Simulation summary

orthorhombic NiEuSi₂ [Cmcm], (001)-oriented surface, 4.0 Å thick film
functional: vdW-DF2
remark: not the ground state
theoretical band gap Eg: 0.00 eV

orthorhombic UNa₂O₄ [Pbam]
functional: PBEsol+U+D3(BJ)
theoretical band gap Eg: 2.85 eV

triclinic In₂SiS₃ [P-1], 2D sheet, thickness 1 layer
functional: HISS
theoretical band gap Eg: 3.20 eV

monoclinic PdBaO₃ [C2/m]
functional: hybrid DFT (HSE06)
theoretical band gap Eg: 3.33 eV

Mg2Co4AsP3 [Amm2]
functional: PBEsol+DMFT
theoretical band gap Eg: 0.00 eV

rhombohedral ordered Mg₀.₅Cd₀.₅Te [R3m]
functional: hybrid DFT (HSE06)
theoretical band gap Eg: 2.08 eV

monoclinic RhCuNb₁₀ [C2/m]
functional: hybrid DFT (HSE06)
theoretical band gap Eg: 0.00 eV

tetragonal AuBa₂ [I4/mcm], (100)-oriented surface, 3.9 Å thick film
functional: r2SCAN+rVV10
theoretical band gap Eg: 0.00 eV

monoclinic TaHf₃Se₈ [P2/m], 2D sheet, 2 ML
functional: r2SCAN+D3(BJ)
theoretical band gap Eg: 0.00 eV

monoclinic InAg₅Au₄ [C2/m], (100)-oriented surface, 14.5 Å thick film
functional: WC
theoretical band gap Eg: 0.00 eV

tetragonal In₃Ti [I4/mmm], (100)-oriented surface, 6.2 Å thick film
functional: r2SCAN+SOC
theoretical band gap Eg: 0.00 eV

cubic SnRa₂ [Fm-3m], (111)-oriented surface, 9.8 Å thick film
functional: hybrid DFT (HSE06)
theoretical band gap Eg: 0.24 eV

hexagonal Ag₆CaSr₂ [P6/mmm], (10-10)-oriented surface, 7.1 Å thick film
functional: SCAN+rVV10
theoretical band gap Eg: 0.00 eV

LaAgCu, (110) film, about 8 Å thick (on the ordered crystal's own axes), with Lu for the outermost La
functional: HISS
theoretical band gap Eg: 0.00 eV

Tl2ZnF4 [I4/mmm], (100) surface, 8.2 Å film
functional: hybrid DFT (HSE06)
theoretical band gap Eg: 5.15 eV

orthorhombic VMgO₃ [Cmcm]
functional: r2SCAN+rVV10
theoretical band gap Eg: 1.80 eV